Crystal, Space group, Case, Method, Result
MoTaSe2Te2, P3m1, (0001)-plane biaxial strain: -1.6%, BEEF-vdW, average DOS within approximately ±0.2 eV of the Fermi level 0.521 states/eV per atom; strain energy 6.929 meV atom⁻¹; mean biaxial stress (tension positive) -2.626 GPa
Fe2Si, P-3m1, -, HISS, average DOS within approximately ±0.2 eV of the Fermi level 0.196 states/eV per atom; spin polarization near the Fermi level -12.11 %; maximum local spin moment 3.147 μ_B
Hf2Ge, I4/mcm, (001)-plane biaxial strain: -2%, MN15-L, average DOS within approximately ±0.2 eV of the Fermi level 0.400 states/eV per atom
Sn3Si7, R3m, -, PBEsol, average DOS within approximately ±0.2 eV of the Fermi level 0.075 states/eV per atom